Calculated properties

Task: estimate the Boltzmann equation in r2SCAN result for hexagonal VSe (P6₃/mmc, #194).
Answer: mean fractional phonon linewidth ⟨Γ/ω⟩ at T = 300 K from r²SCAN 0.6 %

Q: What does Boltzmann equation in r2SCAN give for monoclinic Dy₆ReO₁₂ (P2₁/c, #14) (temperature: 300)?
A: The mean fractional phonon linewidth ⟨Γ/ω⟩ at T = 300 K from r²SCAN is 3.9 % and the off-diagonal fraction κOD/κL at 300 K (BTE, r2SCAN) is 50.03 %.